Calculated properties

crystal  space group  system  theory  remark  result
Si nitride Si-N bond cleavage by H2PO4⁻ (Si(OH)3-NHSi(OH)3 cluster, aqueous phase)  -  3 extra explicit H2O, [etchant] = 1 M, associative pathway  B3LYP-D4/C-PCM  this method missed its lab check; ωB97M-V's Si-N barriers are far below those from measured etch rates  free-energy increase ΔG at 25 °C between the two states identified by ωB97M-V as setting the barrier 64.2 kJ/mol
Pca2₁ ZrO2 with 6.25% La on cation sites and 3.12% Cl on anion sites  -  fully relaxed, one Zr30La2O62Cl2 special quasirandom structure (SQS), single-domain, x_1 along the long axis and x_3 along P, with P referenced to fluorite  r2SCAN meta-GGA  not checked against measurements  piezoelectric charge constant d33 -3.2 pm/V; piezoelectric charge constant d31 -4.8 pm/V; piezoelectric charge constant d32 -2.9 pm/V; piezoelectric charge constant d15 -4.2 pm/V; piezoelectric charge constant d24 8.4 pm/V; d33,f with in-plane substrate clamping, along c -5.37 pm/V
m-hafnium oxide  -  Ba atom occupying a Hf lattice site paired with a W atom occupying a Hf lattice site, charge -2, spin 1, about C1 symmetry, nucleus: Hf with 7 O at 2.04 to 2.24 Å, 3.35 Å from the atom with the most spin  r²SCAN on HSE06 geometries  hardly checked against measurements for such a metal; the isotropic part lacks core polarization  isotropic hyperfine coupling constant of ¹⁷⁷Hf 8.67 MHz; dipolar ¹⁷⁷Hf hyperfine coupling constant T (A∥ = a_iso + 2T) 0.21 MHz
amorphous TiSi2O6 network  -  one NH3 molecule, at one cell's bottleneck, in a ring of 1 Ti, 5 Si and 6 O atoms, centred 1.66 Å from the nearest atom of the undisturbed glass, closest contact H to O 1.76 Å  transition-state theory on r²SCAN+rVV10  not checked against measurements; a learned potential made the glass; one of the path's saddles is unconfirmed, so the barrier may be too low; a lower path may be missing; uncertain by an order of magnitude or more; a real film may be far more permeable  log10 permeability coefficient (mol m⁻¹ s⁻¹ Pa⁻¹) for that cell at 200 °C, dilute gas -20.4; log10 permeability coefficient (mol m⁻¹ s⁻¹ Pa⁻¹) for that cell at 400 °C, dilute gas -19.1; log10 permeability coefficient (mol m⁻¹ s⁻¹ Pa⁻¹) for that cell at 900 °C, dilute gas -17.6
gas-phase dissociative electron attachment e⁻ + GeMe2(tBu) → GeMe2 + tBu⁻  -  -  CCSD(T)//ωB97X-D3(BJ)  not checked against measurements; a structure keeps a stray imaginary mode  thermochemical onset at 0 K 1.82 eV
surface step Rh(acac)(CO)2* → Rh(acac)(CO)* + CO* on O-precovered Rh(211) (7.9 O/nm²)  -  1.78 nm² cell, acac: acetylacetonate  harmonic transition-state theory on optB88-vdW//rev-vdW-DF2  the same calculation in rev-vdW-DF2 missed its lab check on clean surfaces' barriers; the surface itself rearranges; may be too fast, as any rise to the separated fragments isn't counted  log10 k_f(200 °C) in s⁻¹ 1.2; log10 k_f(300 °C) in s⁻¹ 3.0; log10 k_f(400 °C) in s⁻¹ 4.4
oxygen vacancy with an added hydrogen atom near the interface of HfO2 deposited on GaN(0001)  -  amorphous HfO2 on GaN(0001) (Ga face), interface no. 1, 0.8 Å from the interface into the HfO2  r2SCAN meta-GGA  one site in one model; includes a wider rearrangement of the stack; a lower structure may be missing; not checked against measurements  E_b vs. free H atom (E_F = E_v + E_g/2 in GaN, > 0 if bound) 3.42 eV
NiSi  Pnma  Cd migration by the interstitial mechanism, axes b < a < c  PBEsol on r²SCAN geometries  not checked against measurements  migration energy along [010] 2.22 eV; 3D migration barrier 2.58 eV; dissolution energy of Cd at the rate-limiting saddle point (reference: bulk cadmium) 5.69 eV
amorphous mixed oxide of indium, gallium and zinc in the atomic proportions 5:1:6  -  O atom (bonded to 3 In and 1 Zn; 2.64 Å from the defect) at interstitial H (charge +1; as a hydroxyl; nearest metals Zn at 2.4 Å, Ga at 2.6 Å, Zn at 2.6 Å, Zn at 2.7 Å and In at 2.8 Å)  r2SCAN meta-GGA  such values missed their lab check; a learned potential made the glass  ¹⁷O QCC (C_Q) 4.06 MHz; electric-field-gradient (EFG) asymmetry η 0.55
tantalum nitride  No. 189  vacancy-assisted Zn migration, Ta-site species + V_Ta pair, chemical-potential range cut off by elemental precipitation or spontaneous vacancies, stability against other compounds not imposed  r2SCAN meta-GGA  this method missed its lab check; may not be converged with the cell's size; diffusion in real samples may be far faster  Q with thermal equilibrium vacancies (Ta-rich limit) 6.85 eV; Q with thermal equilibrium vacancies (N-rich limit) 4.15 eV
gallium nitride  -  O atom occupying a N lattice site paired with interstitial H, total magnetic moment 0 μB for q = +2 and 1 μB for q = +1, metastable configuration at q = +2  HSE06 + one-dimensional multiphonon theory  one charge is never the lowest (negative U); the pair isn't bound at some charges; from an extrapolated curve; such values missed their lab check badly, and real capture can be far faster  direct nonradiative multiphonon electron capture cross section at T = 150 K, initial charge state +2 5.3e-14 cm²
O interstitial near the amorphous HfO2/amorphous In2O3 interface  -  2.4 Å into amorphous HfO2 from interface 1, bonded to 1 Hf + 2 O at charge +2 and to 2 Hf + 2 In at charge -2  TASK  one site in one model; the defect moves or rebonds away from this site; its depth differs with its charge; the same calculation in HSE06 missed its lab check  defect effective U parameter centered on charge state +1 0.50 eV
zinc-blende GaAs  F-43m  N on As's site next to Se on As's site, charge +1  r2SCAN meta-GGA  such values missed their lab check, which had only other elements; one k-point can split like atoms by about 0.3 eV  Ga 2p binding energy shift relative to defect-free bulk in the initial-state approximation (single atom 1.3 Å from the defect centre) 1.02 eV; average change in gallium 2p binding energy from its perfect-crystal value for 2 atoms 2.9 Å from the defect center (initial-state approximation) 0.68 eV; average change in gallium 2p binding energy from its perfect-crystal value for 2 atoms 3.3 Å from the defect center (initial-state approximation) 0.53 eV; Ga 2p binding energy shift relative to defect-free bulk in the initial-state approximation (single atom 3.9 Å from the defect centre) 0.65 eV; Ga 2p binding energy shift relative to defect-free bulk in the initial-state approximation (single atom 4.4 Å from the defect centre) 0.65 eV; Ga 2p binding energy shift relative to defect-free bulk in the initial-state approximation (single atom 5.1 Å from the defect centre) 0.30 eV
cubic boron arsenide  No. 216  Si atom occupying an As lattice site paired with the B vacancy, ground-state structure at each charge state q  r2SCAN meta-GGA  not checked against measurements  acceptor ionization energy (1-/0) 0.40 eV; dε(0/-1)/dP, referenced to the VBM -9 meV/GPa; d(E_C − E_T)/dp, 0/-1 level 2 meV/GPa
Si0.5Ge0.5(100)-(2×1) with the dangling bond of every dimer atom saturated by one Cl  -  O atom (in O3Ru; bonded to Ru) of reacted RuO4 (split into O2Ru (on Ge and Si), O (on Ge and Si) and O (on Si)), adsorbed at a surface density of 0.82 × 10¹⁴ per cm²  HSE06 ΔSCF on r²SCAN+rVV10 geometries  its lab check passed, but had no case like this; one random arrangement of the alloy; other products may be lower; less sure, as electrons probably drifted into a level that the hole pulls down  O 1s binding energy (referenced to the vacuum level of the adsorbate-free surface, calibrated to one measured line) 536.09 eV
free-standing (001) slab of tetragonal (P42/nmc) Hf0.5Zr0.5O2 with 6 cation layers  -  4 H2O adsorbed on each side of the slab per 26 Å² cell, Hf and Zr on alternating planes, indexed to a 3.6 × 3.6 × 5.2 Å bulk cell  r²SCAN+rVV10  not checked against measurements; it may have no barrier to the lower form; some molecules are loosely bound and turn easily; sensitive to the arrangement of H; only metastable; the k-mesh can miss a band edge  higher of the two faces' vacuum levels minus the valence band edge energy 7.49 eV; ionisation energy I measured to the lower of the slab's two vacuum levels 7.40 eV; electron affinity χ on the side with the higher vacuum level 2.73 eV; electron affinity (E_vac − E_C), lower-E_vac surface 2.64 eV
the aqueous oxidation of the Si-Ge bond of Si(GeH3)3-GeH3 (a cluster model of SiGe) by H2O2 with NH3  -  3 further explicit waters, etchant at 1 mol/L, its parts already together, multistep oxidation  ωB97M-V/SMD//B3LYP-D4  this method missed its lab check; ωB97M-V's barriers for Ge and SiGe are far above those from measured etch rates  overall free-energy barrier ΔG‡ (25 °C, largest climb from the reactants or any earlier minimum) 99.3 kJ/mol; log₁₀(k_TST/s⁻¹) per bond (25 °C, [preassociated etchant] = 1 M) -4.6
the aqueous equilibrium [Ta(C2O4)(OH)4]⁻ ⇌ [TaO(C2O4)(OH)3]²⁻ + H⁺  -  ligand, in any protonation state: oxalate  PBE0-D3(BJ)/SMD//B3LYP-D4 with 12 explicit outer waters  the same calculation in ωB97M-V/SMD missed its lab check; the method's mean absolute error on like measurements is 2.2 log units  pK_a at 25 °C 7.3
gas-phase dissociative ionization e⁻ + HfF2(NMe2) → HfF2 + NMe2⁺ (rearranged) + 2 e⁻  -  -  PBE0-D3(BJ)//ωB97X-D3(BJ)  not checked against measurements; the spin-orbit correction may lower a closed shell slightly too much  thermochemical onset at 0 K 9.91 eV
interstitial F in amorphous InGaZnO4  -  mean over sites  HSE06 (relaxed in HSE06) + transition-state theory with r²SCAN prefactors  a learned potential made the glass; not checked against measurements; a lower hop is often missed; one hop doesn't show how mobile it is  log₁₀ of the minimum-barrier F site-to-site hop rate (per s), charge -1, at 100 °C -1.8; log₁₀ of the minimum-barrier F site-to-site hop rate (per s), charge -1, at 250 °C 2.3; log₁₀ of the minimum-barrier F site-to-site hop rate (per s), charge -1, at 400 °C 4.6
adsorbed Fe monomer on ML 1T-ZrS2  -  -  transition-state theory on PBEsol with r²SCAN+rVV10's prefactor  the same calculation in r2SCAN+rVV10 missed its lab check on barriers  hopping rate per path in the easiest direction at 25 °C 9.4e-13 s⁻¹; hopping rate per path in the easiest direction at 100 °C 9.1e-08 s⁻¹; hopping rate per path in the easiest direction at 250 °C 0.043 s⁻¹; hopping rate per path in the easiest direction at 400 °C 61 s⁻¹
C  Fd-3m  Al on C's site next to S on C's site, in its lowest form at each charge  DD-r²SCAN  -  lowest principal value of the defect elastic dipole, q = -1, Fermi energy at the valence-band maximum (expansion positive) 32.3 eV; intermediate principal value of the elastic dipole tensor (positive = expansive) for charge state -1, Fermi level at the VBM 37.4 eV; highest principal component of the elastic dipole tensor, P_max (charge state -1, Fermi level at the valence band maximum, positive for expansion of the host) 97.3 eV
polar orthorhombic (Pca21) ZrO2 with N on 3.12% of the anion sites and F on 3.12% of the anion sites  -  stress-free, Zr32O60N2F2 cell, uniform polarization reversal with oxygen crossing the cation planes, through Pbcm  r2SCAN meta-GGA  not checked against measurements  polarization reversal barrier 142.5 meV per formula unit; energy of the switched state relative to the initial state, with the dopant sites unchanged 8.8 meV per formula unit; P_s = ΔP/2 along the c axis 66.0 μC/cm2
nitrogen ingress at the (111) face of molybdenum  -  adsorbed nitrogen at 9.7 atoms per nm² (5 per cell), only the most loosely bound atom below the surface, moving from its most favorable site at most 2.15 Å deep to the most favorable one between 2.15 and 4.3 Å deep  BEEF-vdW + harmonic transition-state theory on rescaled rev-vdW-DF2 geometries and vibrations  not checked against measurements; the layer reconstructs the surface, and other reconstructions may be lower; metastable, as a structure with one of the layer's atoms under the surface lies lower; a whole plane shifted sideways, so it may depend on the slab's size; a lower minimum on the outer side makes the barrier from there higher; the saddle leads to a state with another adatom moved  log₁₀(k/s⁻¹) at 200 °C 1.3; log₁₀(k/s⁻¹) at 300 °C 3.3; log₁₀(k/s⁻¹) at 400 °C 4.8